Computed values

the reaction Cu(dmap)2* → Cu(CH3N(CH3)CH2C(CH3)O)(dmap)* + H* on Cu(111) (dmap: 1-dimethylamino-2-propoxide) was studied in r2SCAN+rVV10//rev-vdW-DF2 (remark: the same calculation in rev-vdW-DF2 missed its lab check), where its reaction barrier measured from the adsorbed reactant equals 0.78 eV and its transition-state energy referenced to the vapour-phase reactant equals -1.86 eV.
the reaction SiHN(C(CH3)(NCH3))(CH3)* → SiN(C(CH3)(NCH3))(CH3)* + H* on Ru(10-15) was studied in RPBE//rev-vdW-DF2, where its reaction barrier measured from the adsorbed reactant equals 0.02 eV.